{"compound": "CaH4ZnO4", "system": "sheet", "method": "HSE06@PBE", "theoretical band-gap energy [eV]": 4.68}
{"compound": "Sr₂PbHf₃O₉", "space_group": "P4/mmm", "system": "under +3.6% shear between [100] and [001]", "method": "PBE0@PBE", "theoretical band-gap energy [eV]": 5.13}
{"compound": "β-quartz SiO₂", "method": "SCAN", "theoretical band-gap energy [eV]": 6.18, "measured": "SiO2 (amorphous, fused silica): band gap 9.0 eV (298 K)"}
{"compound": "ordered In₁.₅Ga₀.₅O₃", "space_group": "R3", "system": "under +3.38% shear between [0001] and [112̄0]", "method": "PBE0@PBE", "theoretical band-gap energy [eV]": 3.31}
{"compound": "WCu", "space_group": "P4/mmm", "system": "-3% biaxial strain in the (001) plane, other dimensions held", "method": "GGA-PBEsol", "theoretical band-gap energy [eV]": 0.00}
{"compound": "CdSnS₂", "space_group": "I4/mcm", "method": "LAK", "theoretical band-gap energy [eV]": 0.00}
{"compound": "Sn2OF2", "space_group": "C2/m", "method": "GW (G₀W₀@PBE)", "remark": "doubtful: the k-points may have missed a band edge, or a crossing of bands", "theoretical band-gap energy [eV]": 3.62}
{"compound": "RhCo₄", "space_group": "R3̄m", "method": "WC", "theoretical band-gap energy [eV]": 0.00}
{"compound": "KNaVF₆", "space_group": "F4̄3m", "system": "(001) biaxial strain, ε = -1%", "method": "rSCAN", "remark": "doubtful: the run may have ended in a false, metastable or unconverged electronic or spin state", "theoretical band-gap energy [eV]": 0.00}
{"compound": "W₂GeSiO₈", "space_group": "Pmmm", "system": "under +4.5% shear between [001] and [100]", "method": "rev-vdW-DF2", "theoretical band-gap energy [eV]": 0.00}
{"compound": "cubic PbTiO3", "space_group": "Pm-3m", "system": "started as Pm-3m", "method": "HSE", "theoretical band-gap energy [eV]": 2.74}
{"compound": "Mg₂CdZnO₄", "space_group": "Pm", "method": "PBE0@PBE", "theoretical band-gap energy [eV]": 3.51}
{"compound": "TaW₂MoS₈", "space_group": "P6̄m2", "system": "(0001) biaxial strain, ε = -0.5%", "method": "PBE+D3(BJ)", "theoretical band-gap energy [eV]": 0.00}
{"compound": "Pb5SiC2", "space_group": "P3m1", "method": "GGA-PBEsol", "theoretical band-gap energy [eV]": 0.00}
{"compound": "ordered In₂S₁.₅Se₁.₅", "space_group": "P2/m", "system": "(001) biaxial strain, ε = +3%", "method": "HSE06+D3(BJ)-ATM", "theoretical band-gap energy [eV]": 0.76}
{"compound": "4H-Ge", "space_group": "P63/mmc", "method": "GFN1-xTB (tight binding)", "theoretical band-gap energy [eV]": 0.00}